First-principles data

Zr2O (P42/mnm) was studied in r²SCAN, where its volume equals 16 Å^3/atom.
Within HSEsol, Co4Ni3 (P63/m) is found to have a magnetic moment of 1.5 Bohr magnetons per atom.
Within LDA, hexagonal RhMg2Si(10-10) surface (P6_3/mmc) (10.8 Å film) (remark: doubtful: it includes the strain energy of another functional's geometry) is found to have a surface energy per unit area of 1.9 J m-2.
Within GGA-PBEsol, the neutral P vacancy (next to 2 Al and 2 In) in monoclinic Al4InP2As3 (Cm) (30-atom cell, from the pure elements) is found to have a formation energy of 3.1 eV.
Within HISS, orthorhombic ZnCdS2(100) surface (Pna2_1) (10.2 Å film) is found to have an ionization energy of 6.9 eV.
Within r²SCAN+D4, chalcopyrite BeSiAs2 is found to have an E_form of -0.3 eV per atom.
PdIn (Pm-3m) was studied in optB86b-vdW, where its density of electronic states g(E) within roughly 0.4 eV on either side of the Fermi level equals 0.349 states/eV per atom.
Within r²SCAN, monoclinic WTiO5(010) surface (Cm) (9.4 Å film) is found to have a theoretical minimum vertical band gap of 1.841 eV.
Within GGA-PBEsol, a W atom occupying a Mo lattice site in hexagonal Mo2AsP (P-6m2) (1 in 18) is found to have a substitutional energy of 0.6 eV.
Within GGA-PBEsol, orthorhombic AuSr2 (Pnnm) is found to have a density of electronic states g(E) within roughly 0.2 eV on either side of the Fermi level of 0.582 states/eV per atom, a Hill-averaged shear modulus G_H of 9.95 GPa, a Young's modulus (Voigt–Reuss–Hill average) of 26.11 GPa, a Poisson's ratio (Voigt–Reuss–Hill average) of 0.312, a longitudinal wave speed c_L in a polycrystal of 2.652 km/s and a polycrystalline transverse sound velocity of 1.386 km/s.
Within HSE06, monoclinic Ga2SSeTe(010) surface (Cc) (10.3 Å film) is found to have a theoretical electronic band gap of 1.7 eV.
Within r²SCAN+rVV10, the (10-10) surface of TiMn2O6 (P-31m) (12.4 Å film) (remark: not the ground state; doubtful: it includes the strain energy of another functional's geometry) is found to have a surface energy per unit area of 2.3 J m-2.
MgScNi (P4/mmm) was studied in SevenNet-0 (machine-learned potential) (remark: doubtful: it relaxed to a cell whose proportions differ from the given one's by over 8%), where its elastic tensor component C44 equals 32.87 GPa, its Poisson's ratio (Voigt–Reuss–Hill average) equals 0.349, its longitudinal wave speed c_L in a polycrystal equals 5.079 km/s, its polycrystalline transverse sound velocity equals 2.449 km/s and its Debye temperature from elastic constants equals 313.0 K.
Within r²SCAN, a neutral Pt-on-Ta antisite in TaMnPt2 (P4/mmm) (32-atom cell) is found to have an average outward movement of the atoms coordinating the defect site of 0.009 Å and a maximum displacement of a host atom from its unrelaxed position of 0.068 Å.
Within r²SCAN, a Sn atom occupying an In lattice site in cubic InCu4Au (F-43m) (1 in 4) is found to have a unit cell dimension a of 6.964 Å, an average distance from the dopant site to its 16 nearest neighbors of 2.929 Å and a relative change in volume per atom of 0.103 %.
Within r²SCAN, the neutral Sn vacancy in orthorhombic Si2GeSn (I2_12_12_1) (32-atom cell) is found to have an average outward movement of the atoms coordinating the defect site of -0.346 Å and a maximum displacement of a host atom from its unrelaxed position of 0.427 Å.
An As atom occupying a S lattice site in tetragonal TiAg2MgS4 (I-4) (1 in 16) was studied in HISS (remark: doubtful), where its theoretical largest eigenvalue gap in the neighborhood of the Fermi level equals 1.178 eV.
Within HSE06, monoclinic Zn2SrCs2Se4(010) surface (C2/m) (4.2 Å film) is found to have an average nearest-neighbor distance of 2.660 Å, an extent of the slab's atomic coordinates along the surface normal of 3.168 Å and a shortest interatomic contact of 2.299 Å.
Ga substituting for Au (13-fold site) in Ni3Au4 (I4/mmm) (1 in 20) was studied in r²SCAN+rVV10, where its density of electronic states g(E) within roughly 0.4 eV on either side of the Fermi level equals 0.860 states/eV per atom, its total magnetic moment per cell equals 4.355 μ_B and its largest local magnetic moment (spin contribution) equals 0.692 μ_B.
Within r²SCAN, rhombohedral Pd6Y2B (R-3m) is found to have a unit cell dimension a of 6.008 Å, a lattice parameter c of 13.98 Å, a volumetric mass density of 9.431 g/cm³, an average nearest-neighbor distance of 2.312 Å and a shortest interatomic contact of 2.143 Å.
Within r²SCAN+SOC, monoclinic InZnZr4(110) surface (C2/m) (14.5 Å film) is found to have a density of electronic states g(E) within roughly 0.2 eV on either side of the Fermi level of 0.656 states/eV per atom.
Within r²SCAN+rVV10, the neutral Sc vacancy (site 4 of 4) in monoclinic GaSc7N8 (C2/m) (32-atom cell) (remark: doubtful: the moment doesn't fit the electron count, so bands are partly filled on this k-mesh) is found to have a total magnetic moment per cell of 1.17 μ_B and a largest local magnetic moment (spin contribution) of 0.223 μ_B.
Within HSE06, a slab cut parallel to the (0001) plane of Co9Nb2Ta (about 12 Å thick (on the ordered crystal's own axes), with Pt for the outermost Co) is found to have a magnetic moment of 0.4 Bohr magnetons per atom.
Within TM, a two-dimensional structure of monoclinic WTaS2Se2 (Cm) (1 layer) (remark: doubtful: it includes the strain energy of another functional's geometry) is found to have an E_form of -0.8 eV per atom.
Within HSE06, monoclinic Zn5Cu6Ge (P2/m) is found to have a density of electronic states g(E) within roughly 0.4 eV on either side of the Fermi level of 0.178 states/eV per atom.
Within r²SCAN+rVV10, the (10-11) surface of CoAs2O6 (P-31m) (6.1 Å film) (remark: not the ground state; doubtful: it includes the strain energy of another functional's geometry) is found to have a surface energy per unit area of 1.3 J m-2.
rhombohedral La2AsTe(11-20) surface (R-3m) (11.0 Å film) was studied in LDA (remark: doubtful: it includes the strain energy of another functional's geometry), where its surface energy per unit area equals 1.1 J m-2.
A neutral Zn vacancy (site 1 of 2) in Cd2ZnTe3 (Pm) (24-atom cell) was studied in HSE06 (remark: doubtful: the run may have ended in a false, metastable or unconverged electronic or spin state), where its theoretical largest eigenvalue gap in the neighborhood of the Fermi level equals 1.638 eV and its theoretical ε(lowest unoccupied) − ε(highest occupied) equals 0.000 eV.
Within r²SCAN, the neutral As vacancy (next to 2 Ca, 1 Hf and 3 Y) in monoclinic HfY2CaAs4 (P2/m) (32-atom cell) is found to have an average outward movement of the atoms coordinating the defect site of 0.055 Å and a maximum displacement of a host atom from its unrelaxed position of 0.215 Å.
A Zr atom occupying a vanadium lattice site in tetragonal PtVNb2 (P4_2/mmc) (1 in 8) was studied in r²SCAN (remark: doubtful), where its density of electronic states g(E) within roughly 0.4 eV on either side of the Fermi level equals 0.853 states/eV per atom, its spin polarization near the Fermi level equals 5.88 % and its largest local magnetic moment (spin contribution) equals 1.705 μ_B.
Within r²SCAN+rVV10, monoclinic CdFrI3(001) surface (C2/m) (12.2 Å film) is found to have a surface energy per unit area of 0.1 J m-2.
Within GGA-PBEsol, rhombohedral Cd5SSeTe3 (R3m) is found to have a lowest zone-centre optic mode frequency (negative when imaginary) of 19.23 1/cm.